DFT results

LuNbO4 [#36] was studied in r2SCAN, where its formation energy equals -3.30 eV/atom.

LiPt5 [#123] was studied in PBEsol, where its formation energy equals -0.13 eV/atom.

Ru3RhAl4 [Cmmm] was studied in PET-OMat-S (machine-learned potential), where its formation energy equals -0.76 eV/atom.

Cu2InO4Sc [#10] was studied in r2SCAN, where its formation energy equals -1.94 eV/atom.

Within r2SCAN+rVV10, Ti4NiGaC2 [P-6m2] is found to have a formation energy of -0.73 eV/atom.

Ba3S4Sr [#166] was studied in AM05, where its formation energy equals -2.07 eV/atom.

Within rev-vdW-DF2, Hf4Sc [#87] is found to have a formation energy of 0.07 eV/atom.

In2Sb2TeS3Se2 [Pm] was studied in rVV10, where its formation energy equals -0.27 eV/atom.

Within SCAN, IrO5W [#38] (remark: doubtful: it includes the strain energy of another functional's geometry) is found to have a formation energy of -1.47 eV/atom.

Within PET-OMat-S (machine-learned potential), Al3FeMn [#63] is found to have a formation energy of -0.26 eV/atom.

Within PBEsol, Ga2Se2Te [#71] is found to have a formation energy of -0.28 eV/atom.

Within PBEsol, CaMn3O6 [R3] is found to have a formation energy of -2.02 eV/atom.

RuSeTe [#31] was studied in LDA (remark: doubtful: it includes the strain energy of another functional's geometry), where its formation energy equals -0.39 eV/atom.

Within HSE06, Sb2TiW5 [#115] is found to have a formation energy of 0.23 eV/atom.

Within HSE06, PbSeSn4Te4 [#8] is found to have a formation energy of -0.33 eV/atom.

Within AM05+SOC, Ge2Si2Sn [#44] (remark: doubtful: it includes the strain energy of another functional's geometry) is found to have a formation energy of 0.09 eV/atom.

Li3Cu [Fm-3m] was studied in RPA@r2SCAN, where its formation energy equals 0.04 eV/atom.

Al4Se3S3 [Cm] was studied in rVV10, where its formation energy equals -1.00 eV/atom.

Within WC, AgCuS4Sr2 [#12] (remark: doubtful: it includes the strain energy of another functional's geometry) is found to have a formation energy of -1.05 eV/atom.

CdZn4SSe4 [R3m] was studied in MACE-MPA-0 (machine-learned potential), where its formation energy equals -0.70 eV/atom.

IrMgTiZn [#216] was studied in PET-OMAD-S (machine-learned potential), where its formation energy equals -0.45 eV/atom.

ZnAl2SiO6 [R3] was studied in r2SCAN, where its formation energy equals -2.82 eV/atom.

Within PET-MAD-S 1.6 (machine-learned potential), Ge2HfMo [#166] is found to have a formation energy of -0.07 eV/atom.

Al2CdI8Zn [#1] was studied in optB88-vdW (remark: doubtful: it includes the strain energy of another functional's geometry), where its formation energy equals -0.93 eV/atom.

Ba3BeN2O [#123] was studied in r2SCAN, where its formation energy equals -1.39 eV/atom.

HgMg2MnTe4 [#156] was studied in PBEsol (remark: not the ground state), where its formation energy equals -0.41 eV/atom.

LiMgNaSe2 [#156] was studied in PET-MAD-S 1.6 (machine-learned potential), where its formation energy equals -1.44 eV/atom.

AuCuSr2 [#160] was studied in vdW-DF3-opt1, where its formation energy equals -0.41 eV/atom.

Within HSE06, Au2CdSeSiTe3 [#8] is found to have a formation energy of -0.22 eV/atom.

Within HSE06, ScSe2Y [#123] is found to have a formation energy of -1.82 eV/atom.

Within PBEsol, FNa2O2Rh [#164] is found to have a formation energy of -1.68 eV/atom.

Within HSE06, Ag2InAlS2Se2 [P1] is found to have a formation energy of -0.69 eV/atom.